{"compound": "clean (001)-oriented monoclinic HfO2 surface", "system": "surface Hf atom (bonded to 4 O, and to Cl of the adsorbate; 0.9 Å below the adsorbate-free surface's top heavy atom) beside intact adsorbed SiMe3Cl, at a coverage of 0.95/nm²", "method": "HSE06 ΔSCF on r2SCAN+rVV10 geometries", "remark": "its lab check passed, but had no case like this; the surface is metastable, as it has a lower form; at best metastable, as a reacted form is lower; a bond of the surface opens; less sure for a transition metal in a compound", "Hf 4f7/2 binding energy shift relative to the substrate peak [eV]": 0.28}